scalar-relativistic PBE0 gives an isolated pair of neutral B and Hg atoms (lowest electronic state found, head-on collision, by centre-of-mass energy) (remark: not checked against measurements) a turning-point distance for a collision energy of 1 eV of 1.763 Å, a turning-point distance for a collision energy of 3 eV of 1.597 Å, a turning-point distance for a collision energy of 10 eV of 1.358 Å, a turning-point distance for a collision energy of 30 eV of 1.115 Å, a turning-point distance for a collision energy of 100 eV of 0.856 Å and a turning-point distance for a collision energy of 300 eV of 0.643 Å.
scalar-relativistic LDA gives the isolated neutral Kr–Xe diatomic system (lowest electronic state found, head-on collision, by centre-of-mass energy) (remark: the same calculation in r2SCAN missed its lab check on noble gases' repulsion below 80 eV) a turning-point distance for a collision energy of 1 eV of 2.742 Å, a turning-point distance for a collision energy of 3 eV of 2.423 Å, a turning-point distance for a collision energy of 10 eV of 2.032 Å, a turning-point distance for a collision energy of 30 eV of 1.648 Å, a turning-point distance for a collision energy of 100 eV of 1.265 Å and a turning-point distance for a collision energy of 300 eV of 0.958 Å.